Si(001)-2×1 with all other surface sites capped by H, band of the antisymmetric Ge-H stretch of GeH3 bonded to Ge (4 modes per cell) at the reacting site after the step Ge2H6(g) → GeH3* + GeH3* (at neighbouring atoms of two dimers in one row (bare Ge and bare Ge)), supercell cross-section 2.4 nm²
functional: PBEsol
remark: not checked against measurements; the product may have lower forms; rough, from few k-points
total in-plane IR intensity per cell (both components added): 570 km/mol

amorphous SiO2 surface model (OH coverage = 4.1 nm⁻²), band of the bend of OH bonded to Si (the 3rd highest in wavenumber of 3 such; 4 modes per cell) at the reacting site before the step O-H* + SiMe3Cl → O-SiMe3* + HCl, supercell cross-section 1.5 nm²
functional: PBEsol
remark: not checked against measurements; one small patch, and a learned potential made the glass; rough, from few k-points
total in-plane IR intensity per cell (both components added): 1000 km/mol

β-Si3N4(0001) with 6.0 NH2/nm² and 6.0 NH/nm², band of the Si-N stretch of NH2 bonded to Si (mixed with the motion of the slab's own bonds; one mode per cell) at the reacting site after the step N-MoF5* + NH3 → N-MoF4(NH2)* + HF (earlier: MoF6 binds at N-H and loses F as HF; one surface proton had also moved), supercell cross-section 1.5 nm²
functional: PBEsol
remark: not checked against measurements; the product may have lower forms; less sure, as it couples to atoms that were held
infrared band strength per cell for out-of-plane polarisation: 16 km/mol

hydroxylated monoclinic HfO2(-111), with 2.3 terminal OH and 2.3 bridging OH per nm², band of the rock of CH2 bonded to C and Zn (one mode per cell) at the reacting site after the step O-H* + ZnEt2 → O-ZnEt* + C2H6, 1.3 nm² cell
functional: r2SCAN+rVV10
remark: not checked against measurements; the product may have lower forms
infrared band strength per cell for out-of-plane polarisation: 18 km/mol

4H-SiC(0001), with one H on each top Si atom, band of the symmetric Mo-O stretch of O bonded to Mo (one mode per cell) at the reacting site after the step Si-H* + MoO2Cl2 → Si-MoO2Cl* + HCl, 1.0 nm² cell
functional: rev-vdW-DF2
remark: not checked against measurements; the product may have lower forms
infrared band strength per cell for out-of-plane polarisation: 5.1 km/mol